First-principles data

HISS run on YFe4Si2 (space group P4_2/mnm), (100) surface, slab thickness = 10.5 Å finished: total magnetic moment per atom = 1.4 μB/atom
BEEF-vdW run on Co4PdAl5 (space group P4/mmm), (101) surface, slab thickness = 8.3 Å finished: total magnetic moment per atom = 0.3 μB/atom
r2SCAN meta-GGA run on Y2HoCs3Se6 (space group C2/m) finished: total magnetic moment per atom = 0.3 μB/atom
r2SCAN meta-GGA run on Hf5Zr7Fe2Ni2 (space group C2) finished: total magnetic moment per atom = 0.1 μB/atom
HSE06 hybrid DFT run on MgMnZn6 (space group Amm2), (010) surface, slab thickness = 8.3 Å finished: total magnetic moment per atom = 0.5 μB/atom
r2SCAN meta-GGA run on ZrTi4Co (space group P4/mmm) finished: total magnetic moment per atom = 0.1 μB/atom
r²SCAN+SOC run on V2WSi6 (space group C222), (001) surface, slab thickness = 12.7 Å finished: total magnetic moment per atom = 0.2 μB/atom
optPBE-vdW run on LiCeCu2P2 (space group P-3m1), (11-20) surface, slab thickness = 4.0 Å finished: total magnetic moment per atom = 0.2 μB/atom
DFT-LDA run on Nb2Cu, (001) thin film, approx. thickness 9 Å, V instead of the outermost Nb finished: total magnetic moment per atom = 0.0 μB/atom
HSE06 hybrid DFT run on inverse Heusler Fe2CoAl finished: total magnetic moment per atom = 1.7 μB/atom
optB88-vdW run on SrCaRuCuO6 (space group R3) finished: total magnetic moment per atom = 0.1 μB/atom
MS-B86bl run on CoSe2, (001) thin film, approx. thickness 10 Å, S instead of the outermost Se finished: total magnetic moment per atom = 0.1 μB/atom
r2SCAN meta-GGA run on Mn2CoSn (space group F-43m), (110) surface, 6.3 Å film finished: total magnetic moment per atom = 2.2 μB/atom
HSE06 hybrid DFT run on Cu8Sb, (110) thin film, approx. thickness 11 Å, Mn instead of the outermost Cu finished: total magnetic moment per atom = 1.4 μB/atom
r2SCAN meta-GGA run on LaFeF6 (space group Fm-3m), (001) surface, slab thickness = 4.3 Å finished: total magnetic moment per atom = 0.6 μB/atom
HSE03 run on NbFeGe (space group Pnma), (010) surface, slab thickness = 7.6 Å finished: total magnetic moment per atom = 0.8 μB/atom